Simulation summary

hexagonal LuAlO3 (P63cm), interstitial lithium by the study of a defect (r²SCAN, against HSE06's band edges) -> mid-gap defect formation energy in the most favourable chemical-potential limit 0.53 eV, formation energy of interstitial Li at mid-gap, referenced to elemental Li -0.14 eV
Nb2O3 (R-3) by r²SCAN -> ρ 5.69 g/cm3, decomposition energy ΔE_d (compound minus competing phases) -24 meV per atom, E_coh 6.86 eV per atom